Formula  Space group  System  Method  Remark  Result
BN  P63/mmc, hexagonal  layered hexagonal structure, in shear on (0001) along [2-1-10], other stresses relaxed  r2SCAN+rVV10  -  strain normal to the plane (at 1.4% shear strain) 0.0 %; strain normal to the plane (at 3.5% shear strain) 0.1 %; strain normal to the plane (at 7% shear strain) 0.4 %; strain normal to the plane (at 8.8% shear strain) 0.5 %; strain normal to the plane (at 10.5% shear strain) 0.7 %; strain normal to the plane (at 12.2% shear strain) 0.9 %
hydroxylated m-HfO2(-111) with 2.3 terminal OH, 2.3 bridging OH and 2.3 H2O per nm²  -  N atom (in C12H33HfN4; bonded to 2 C and Hf; one of 2 alike) of reacted Hf(NEtMe)4 (turned into C12H33HfN4 (with H from the slab, on Hf and O)), coverage 0.76 per nm²  r2SCAN ΔSCF on r2SCAN+rVV10 geometries  its lab check passed, but had no case like this; other products may be lower  core-level N 1s binding energy (from the vacuum level of the adsorbate-free surface, calibrated to one measured line) 402.31 eV